{"compound": "Ba2SiGeO6", "space_group": "P21", "method": "r2SCAN", "static dielectric constant κ": 10.3}
{"compound": "In2Ni", "space_group": "P4/mmm", "method": "HSE06", "remark": "without LO-TO splitting", "maximum zone-center phonon frequency (no LO-TO splitting) [cm^-1]": 208}
{"compound": "titanium ditelluride (TiTe2)", "space_group": "P6_3mc", "system": "biaxially strained by +3% in the (0001) plane", "method": "v2-sregTM", "density of states N(E) averaged over approximately E_F ± 0.2 eV [states/eV per atom]": 0.496}
{"compound": "NbTaGe", "space_group": "Fmmm", "system": "[001] axis strained uniaxially by -2%", "method": "r2SCAN", "remark": "without LO-TO splitting", "maximum zone-center phonon frequency (no LO-TO splitting) [cm^-1]": 314}